DFT results

GLLB-SC predicts that wurtzite GeC (P63mc) has a calculated E_g (direct) of 4.056 eV.
HSE06 gives Be2AlGaSi2P6 (P1) a calculated E_g (direct) of 2.718 eV and a directionally averaged hole effective mass (harmonic mean) of 0.376 m₀.
HSE06 predicts that Sr3Pb5O8 (I4mm) has a calculated E_g (direct) of 3.056 eV and a median photon energy of the optical transitions of 6.037 eV.
HSE06 gives SnGeSc4S8 (R3m) (lattice fixed to that of SnGeSc4Se8) a calculated E_g (direct) of 2.053 eV and a directionally averaged hole effective mass (harmonic mean) of 1.122 m₀.